{"formula": "monoclinic ZrO₂", "sg": "No. 14", "case": "osmium on the zirconium site, charge +3, spin 1/2, about C1 symmetry, nucleus: O with 1 Os at 1.82 Å and 2 Zr at 2.30 to 2.32 Å, 1.82 Å from the atom with the most spin", "xc": "r2SCAN on HSE06 geometries", "¹⁷O nuclear quadrupole coupling e²Qq/h [MHz]": 6.05, "∫(ρ↑ − ρ↓) dV over the atom's Voronoi cell [electrons]": 0.053}
{"formula": "Si(001)-2×1 topped by a layer of Ge and otherwise clean", "case": "reaction SbH* → Sb* + H* (decomposition of an adsorbed fragment; the group's H moves to a surface Ge atom that is bonded to its site) bridging neighbouring atoms of two dimers in one row (Ge and Ge), 2.36 nm² cell", "xc": "r2SCAN+rVV10", "remark": "its k-points omit Γ, so the gap may be too wide", "highest occupied level of the slab relative to the vacuum level before the reaction [eV]": -5.05, "slab ε_LUMO referenced to the vacuum level (before reaction) [eV]": -4.36}
{"formula": "corundum (Al₂O₃)", "case": "interstitial gold, in its lowest form at each charge", "xc": "HSE", "remark": "not checked against measurements", "relaxation volume ΔV_rel of the +1 charge state, Fermi energy at the valence band edge [Å3]": 24.1, "charge-state +1 relaxation volume, Fermi level pinned to the conduction band edge [Å3]": 32.3, "gradient of formation energy against tensile biaxial strain, (001) plane, charge +1, p-type limit (EF at VBM) [meV/%]": -379, "minimum ∂E_form/∂ε over orientations, uniaxial tension along [100] with lateral relaxation, charge state +1, Fermi level at Ev [meV/%]": -161, "upper limit over orientations of the formation energy vs. tensile strain slope, uniaxial stress along [100], charge +1, Fermi energy at the valence band edge [meV/%]": -117}
{"formula": "Si(OEt)4 adsorbed on bare Pd(111)", "case": "coverage 0.95 per nm², intact", "xc": "r2SCAN+rVV10", "adsorbate net charge from Bader analysis [e]": -0.02, "work function shift upon adsorption [eV]": -1.72}
{"formula": "H diffusion along the (11-24)[1-100] symmetric tilt grain boundary in hcp Ru", "xc": "GGA-PBEsol", "remark": "the same calculation in r2SCAN missed its lab check", "Q along [1-100] (formation + migration) [eV]": 0.84, "Q along [22-4-3] (formation + migration) [eV]": 0.73, "activation energy difference relative to bulk diffusion, along the easiest direction [eV]": 0.15, "minimum Qgb plus segregation energy, relative to lattice diffusion [eV]": -0.26}
{"formula": "amorphous mixed oxide of indium, gallium and zinc in the atomic proportions 2:3:1", "case": "O atom (bonded to 2 In and 1 Ga; 2.73 Å from the defect) at an O vacancy with one H 5.5 Å away (charge +1; as H on metal; the missing O was bonded to 1 In and 2 Ga; the metals nearest to the vacant site are Ga at 1.8 Å, Ga at 2.1 Å, In at 2.3 Å, Ga at 2.8 Å and Ga at 3.3 Å)", "xc": "HSE06 on r2SCAN geometries", "remark": "such values missed their lab check; a learned potential made the glass", "¹⁷O QCC (C_Q) [MHz]": 4.64}
{"formula": "O vacancy in the vicinity of the a-Al₂O₃/a-ZrO₂ interface", "case": "5.2 Å into the amorphous Al2O3 from interface 1, total charge 0, reaction: the O vacancy + H2 → 2 H on its cations", "xc": "r2SCAN + harmonic transition-state theory", "remark": "one path at one site in one model; only H's modes are counted; no tunnelling; not checked against measurements", "forward H/D kinetic isotope effect at 125 °C": 2.4, "forward H/D kinetic isotope effect at 400 °C": 2.1, "ratio of reverse rate constants for H and D, kr(H)/kr(D), at 125 °C": 2.1, "ratio of reverse rate constants for H and D, kr(H)/kr(D), at 400 °C": 1.7}
{"formula": "amorphous In-Zn oxide (In:Zn = 5:1)", "case": "Zn atom (bonded to 4 O; 3.70 Å from the defect) at an O vacancy holding one H (charge +1; as H on metal; the missing O was bonded to 4 In; nearest metals In at 2.0 Å, In at 2.4 Å, In at 2.4 Å, In at 2.9 Å and In at 3.4 Å)", "xc": "r²SCAN", "remark": "not checked against measurements; a learned potential made the glass; without the cell's charged background, about 0.2 eV higher per unit of positive charge; with the core hole its sign may differ", "Zn 1s binding energy shift in the initial-state approximation, relative to the Zn mean in the pristine film [eV]": -0.11, "Zn 1s BE shift (initial state only, same atom, defective minus pristine) [eV]": -0.10}
{"formula": "one Se atom on free-standing monolayer 1H-WSe2 with two Se vacancies, one in each face and as close as they can be", "xc": "RPBE-D3(0) on r2SCAN+rVV10 geometries", "remark": "barely checked against measurements", "binding energy Eb at the lowest-energy site (with respect to the isolated atom, positive for binding) [eV]": 4.67, "deepest-site energy with respect to the adsorbed atom on the undefected layer [eV]": -3.33}
{"formula": "activated complex in the gas-phase protolytic reaction between SiCl₄ and (CH₃)₂NNH₂ that yields SiCl₃NHN(CH₃)₂ and HCl", "case": "singlet path", "xc": "ωB97X-D3(BJ)", "r_Si–Cl (breaking bond) [Å]": 2.86, "Si–Cl Mayer BO (bond being broken)": 0.33, "r_H–N (breaking bond) [Å]": 1.09, "H–N Mayer BO (bond being broken)": 0.72, "incipient Si–N bond distance [Å]": 1.84, "Mayer bond order of the forming Si-N bond": 0.93}
{"formula": "reaction CuI* + Al* → AlI* + Cu* on Al/Cu-terminated θ-CuAl2(101)", "xc": "harmonic transition-state theory on optB88-vdW//rev-vdW-DF2", "remark": "the same calculation in rev-vdW-DF2 missed its lab check on barriers", "base-10 logarithm of the per-site forward rate constant in s⁻¹ at 200 °C and unit coverages": 9.4, "base-10 logarithm of the per-site forward rate constant in s⁻¹ at 300 °C and unit coverages": 9.9, "base-10 logarithm of the per-site forward rate constant in s⁻¹ at 400 °C and unit coverages": 10.3, "log10 of the reverse rate coefficient in s⁻¹ per surface site at 300 °C, for unit coverages of the reacting species": 10.4}
{"formula": "amorphous Ga-Zn-O with Ga:Zn = 2:1", "case": "O atom (of a hydroxyl; neighbours Zn at 1.91 Å (which has 4 O), Ga at 2.03 Å (5 O); H at 0.974 Å; 0.97 Å from the defect) at interstitial H (charge +1; as a hydroxyl; nearest metals Zn at 2.4 Å, Zn at 2.5 Å, Ga at 2.6 Å, Zn at 2.7 Å and Ga at 3.0 Å)", "xc": "HSE06 ΔSCF on r2SCAN geometries", "remark": "a learned potential made the glass; includes a lasting rearrangement of the glass; without the cell's charged background, about 0.2 eV higher per unit of positive charge", "ΔEB(O 1s) with respect to the pristine-film O average [eV]": 0.92}
{"formula": "splitting of surface-bound Si₃H₈ into adsorbed SiH₃SiH₂SiH₂ and one hydrogen adatom on the silicon-terminated (110) face of Mo₃Si precovered with 8.9 chlorine atoms per square nanometer", "case": "1.35 nm² cell", "xc": "r2SCAN+rVV10//rev-vdW-DF2", "remark": "the same calculation in rev-vdW-DF2 missed its lab check on clean surfaces' barriers; the surface itself rearranges; the layer rearranges into a higher form than its reference, and a lower one may exist; an adsorbed state may be short-lived; the barrier may be too high, as the path starts above the reactants' lowest state; the saddle has no imaginary mode on a rigid slab; the barrier may be too low, as DFT didn't follow the whole path", "reverse activation energy relative to the separately adsorbed products [eV]": 1.39}
{"formula": "short-circuited Mo(110)/HfO₂(001)/Mo(110) capacitor with a polar Pca2_1 film", "case": "8 cation planes thick, bcc Mo strained to fit the film, abrupt single-domain model, polarization counted from cubic fluorite, polarized from bottom to top, with one O moved from the film's outermost layer into the electrode at the top interface, one per 79 Å², neutral cell", "xc": "r2SCAN+rVV10", "remark": "not checked against measurements", "minimum vacancy–oxygen separation after structural relaxation [Å]": 1.84, "minimum vacancy–molybdenum separation after structural relaxation [Å]": 2.02, "minimum vacancy–hafnium separation after structural relaxation [Å]": 1.96, "relaxed nearest-neighbour distance from the displaced O to Mo [Å]": 2.01}
{"formula": "reaction Si₂Cl₆* → 2 SiCl₃* on Si-terminated NbSi₂(10-12) precovered with 13.7 F per nm²", "case": "1.53 nm² cell", "xc": "harmonic transition-state theory on r2SCAN+rVV10//rev-vdW-DF2", "remark": "the same calculation in rev-vdW-DF2 missed its lab check on clean surfaces' barriers; the surface itself rearranges; the barrier may be too high, as the path starts above the reactants' lowest state; the layer rearranges into a higher form than its reference, and a lower one may exist; may include a further rebuilding of the surface; no saddle, and the path may rise further; may be too fast, as any rise to the separated fragments isn't counted", "log10 of the forward rate constant in s⁻¹ at 200 °C": -23.4, "log10 of the forward rate constant in s⁻¹ at 300 °C": -16.9, "log10 of the forward rate constant in s⁻¹ at 400 °C": -12.4}
{"formula": "monoclinic HfO₂", "sg": "No. 14", "case": "tungsten on the hafnium site complexed with a hafnium monovacancy, net spin 1 μB at charge -1 and 0 μB at charge -2", "xc": "r²SCAN", "remark": "one charge is never the lowest (negative U); such values missed their lab check", "ħω_eff, charge state q = -1, along the -1/-2 configuration coordinate [meV]": 28, "E(q = -2, Req of q = -1) − E(q = -2, Req of q = -2) [eV]": 1.42, "dimensionless Huang–Rhys coupling constant S for the defect relaxing in charge state -2 from its charge -1 geometry": 38, "ħω_eff, charge state q = -2, along the -1/-2 configuration coordinate [meV]": 33, "photoluminescence linewidth at 0 K for recombination of a conduction-band electron with the defect in charge state -1 [eV]": 0.56}